Computed values

We ran GGA-PBE on NbO8Ti3 (No. 12) (remark: doubtful) and found that its density of states within about 0.4 eV of the Fermi level is 0.357 states/eV per atom.
We ran GGA-PBEsol on Co6Fe2NiSi3 (No. 139) (-1% [100] uniaxial strain) and found that its density of states within about 0.4 eV of the Fermi level is 0.900 states/eV per atom, its spin polarisation near the Fermi level is -46.31 %, its largest spin moment on one atom is 2.695 μB, its energy relative to the unstrained cell is 0.742 meV/atom and its uniaxial stress, positive in tension is -1.927 GPa.
When SnGe2Sb2Te6 (R3m) is calculated with rev-vdW-DF2, the density of states within about 0.4 eV of the Fermi level is 0.265 states/eV per atom.
When AgCuAs2S2 (Pmn21) (-0.5% uniaxial strain along [100]) is calculated with GGA-PBEsol, the density of states within about 0.4 eV of the Fermi level is 0.094 states/eV per atom, the energy relative to the unstrained cell is 0.096 meV/atom and the uniaxial stress, positive in tension is -0.274 GPa.
We ran GGA-PBEsol on SeTe7V2W2 (No. 156) and found that its density of states within about 0.4 eV of the Fermi level is 0.335 states/eV per atom, its spin polarisation near the Fermi level is -18.28 % and its largest spin moment on one atom is 0.810 μB.
We ran GGA-PBE on Al4Ir2MnNi (No. 65) (at the lattice parameters of MnCo2NiAl4) and found that its density of states within about 0.4 eV of the Fermi level is 0.397 states/eV per atom, its spin polarisation near the Fermi level is -29.67 % and its largest spin moment on one atom is 0.998 μB.
When CrO6S (No. 139) (under an applied pressure of 7.5 GPa) is calculated with GGA-PBE (remark: doubtful), the density of states within about 0.4 eV of the Fermi level is 0.511 states/eV per atom.
When Ti2Ni (Fd-3m) (at 6 GPa) is calculated with WC (remark: doubtful: the average over energy may be far from the value at the Fermi level itself, and can even change the other way), the density of states within about 0.4 eV of the Fermi level is 1.431 states/eV per atom.
When Al9Ir2 (No. 14) (-1.2% [001] uniaxial strain) is calculated with r²SCAN+rVV10, the density of states within about 0.4 eV of the Fermi level is 0.202 states/eV per atom.
When AgAl2Be2Ni (No. 6) (under an applied pressure of 12 GPa) is calculated with DFT-LDA, the density of states within about 0.4 eV of the Fermi level is 0.293 states/eV per atom.
We ran DFT-LDA on ReS8TaW2 (No. 10) and found that its density of states within about 0.4 eV of the Fermi level is 0.517 states/eV per atom.
When MoSeTe3W (No. 6) is calculated with RPBE, the density of states within about 0.4 eV of the Fermi level is 0.327 states/eV per atom.
We ran GGA-PBEsol on NbSi3V4 (No. 140) (under biaxial strain of +3.6% in the (001) plane, other dimensions fixed) and found that its density of states within about 0.4 eV of the Fermi level is 0.816 states/eV per atom, its energy relative to the unstrained cell is 51.02 meV/atom and its mean in-plane stress, positive in tension is 15.69 GPa.
When ordered Pt2Ge0.75Si0.25 (No. 25) is calculated with WC, the density of states within about 0.4 eV of the Fermi level is 0.393 states/eV per atom.
We ran GGA-PBE on C4Ge2Si5Sn (No. 156) and found that its density of states within about 0.4 eV of the Fermi level is 0.157 states/eV per atom.
When Y2Pd8GaAl (Cmmm) is calculated with GGA-PBEsol, the density of states within about 0.4 eV of the Fermi level is 0.373 states/eV per atom.
We ran GGA-PBEsol on Mn2Sc Laves phase and found that its density of states within about 0.4 eV of the Fermi level is 1.146 states/eV per atom.
We ran GGA-PBE on NbO8Ta2W (No. 12) (biaxially strained by -2.4% in the (001) plane) and found that its density of states within about 0.4 eV of the Fermi level is 0.416 states/eV per atom, its energy relative to the unstrained cell is 12.58 meV/atom and its mean in-plane stress, positive in tension is -7.229 GPa.
We ran r²SCAN on As2BaFeHg (No. 22) (remark: doubtful) and found that its density of states within about 0.4 eV of the Fermi level is 0.475 states/eV per atom.
When Co7Mo3Ti3 (No. 160) (under biaxial strain of +1.5% in the (11-20) plane, other dimensions fixed) is calculated with r²SCAN+rVV10, the density of states within about 0.4 eV of the Fermi level is 1.314 states/eV per atom, the energy relative to the unstrained cell is 9.555 meV/atom and the mean in-plane stress, positive in tension is 7.849 GPa.
When Al10CoMo (No. 148) (biaxially strained by +0.8% in the (0001) plane) is calculated with DFT-LDA, the density of states within about 0.4 eV of the Fermi level is 0.478 states/eV per atom, the energy relative to the unstrained cell is 1.043 meV/atom and the mean in-plane stress, positive in tension is 1.489 GPa.
When V2Mo2Ge3Si5 (Amm2) is calculated with AM05, the density of states within about 0.4 eV of the Fermi level is 0.351 states/eV per atom.
When Ag2AlCu (No. 8) (Cm ordering, 100% unlike pairs) is calculated with PBEsol+D3, the density of states within about 0.4 eV of the Fermi level is 0.272 states/eV per atom.
We ran r²SCAN+D3(BJ) on Ag3InO2 (No. 67) (under an applied pressure of 8 GPa) and found that its density of states within about 0.4 eV of the Fermi level is 0.167 states/eV per atom.
When AsFeSY (No. 129) (in the ferromagnetic phase) is calculated with GGA-PBE, the density of states within about 0.4 eV of the Fermi level is 0.598 states/eV per atom, the spin polarisation near the Fermi level is -53.13 % and the largest spin moment on one atom is 1.869 μB.
We ran optB88-vdW on W3MoSi8 (C2/m) (at 2 GPa) and found that its density of states within about 0.4 eV of the Fermi level is 0.130 states/eV per atom.
We ran rev-vdW-DF2 on C7GePb8 (No. 156) and found that its density of states within about 0.4 eV of the Fermi level is 0.201 states/eV per atom.
We ran GGA-PBEsol on Fe9Pd2Pt (No. 65) (strained +3.6% in shear between [100] and [010]) and found that its density of states within about 0.4 eV of the Fermi level is 1.121 states/eV per atom, its spin polarisation near the Fermi level is -45.46 %, its largest spin moment on one atom is 2.656 μB, its energy relative to the unstrained cell is 0.944 meV/atom and its shear stress is 0.567 GPa.
We ran r²SCAN on TaVS5 (Cmcm) (at 6 GPa) and found that its density of states within about 0.4 eV of the Fermi level is 0.388 states/eV per atom.
We ran GGA-PBE on Ni7Sn4 (No. 187) and found that its density of states within about 0.4 eV of the Fermi level is 0.593 states/eV per atom.
When Hf7Si8Ta (No. 47) is calculated with GGA-PBE, the density of states within about 0.4 eV of the Fermi level is 0.502 states/eV per atom.
When Cd3O6SnZn2 (No. 156) is calculated with GGA-PBE, the density of states within about 0.4 eV of the Fermi level is 0.065 states/eV per atom.